compound  symmetry  case  method  remark  result
NbWSe4  P-3m1, No. 164  Mo substituting for W, sublattice concentration 1/6  LDA  -  density of states within about 0.4 eV of the Fermi level 0.387 states/eV per atom
PbCaZr2O6  I-42m, No. 121  -  r²SCAN  -  density 6.397 g/cm³; mean distance to the nearest neighbour 2.186 Å; lattice constant a 5.716 Å; lattice constant c 8.352 Å; mean distance from Zr to its 6 nearest neighbours 2.094 Å
PdNiGe2  Pmn21, No. 31  -  GGA-PBE  -  volume 15.2 Å³ per atom
CdZnS2  R3m, No. 160  (11-20)-oriented surface, slab thickness = 7.9 Å  GGA-PBEsol  -  theoretical band gap 1.98 eV
HfTiSi4  Amm2, No. 38  (010)-oriented surface, slab thickness = 3.6 Å  r²SCAN  doubtful: it includes the strain energy of another functional's geometry  surface energy 2.12 J/m²
TiMoCo2Si2  Pmc21, No. 26  -  GGA-PBEsol  without LO-TO splitting  highest zone-center phonon frequency 476 cm⁻¹
CaH2  Fm-3m, No. 225  (110)-oriented surface, slab thickness = 17.1 Å  r²SCAN  -  electron affinity 2.06 eV
ThRhAl  P-62m, No. 189  Zn substituting for Al, x_Zn = 11.1%  r²SCAN  -  lattice constant a 7.158 Å; lattice constant c 4.159 Å; mean distance from the doped site to its 6 nearest neighbours 2.810 Å; change in volume per atom -0.221 %
ZrSnS4  P2/m, No. 10  2D sheet, 2-layer stack  GGA-PBEsol  -  electron affinity 6.43 eV
LiCuHgI4  P222, No. 16  -  PBE+D3(BJ)  -  volume 33.8 Å³ per atom
Ga4AlAs5  I-4, No. 82  -  GGA-PBEsol  -  lattice constant a 8.996 Å; lattice constant c 5.689 Å
YCu  Pm-3m  (110) surface, 7.3 Å film  GGA-PBEsol  -  work function 3.26 eV
ThReB4  Cmmm, No. 65  (010)-oriented surface, slab thickness = 9.5 Å  GGA-PBEsol  -  surface energy 2.59 J/m²
SnSi3Ge4  P3m1  -  LDA  -  density of states within about 0.4 eV of the Fermi level 0.080 states/eV per atom
CuCrS2  R3m, No. 160  Pd substituting for Cu, sublattice concentration 1/7  GGA-PBE  -  net spin moment of the cell 20 μB; largest spin moment on one atom 3.152 μB
laitakarite (Bi4Se3)  -  -  HSE03  -  theoretical gap between filled and empty levels 0.080 eV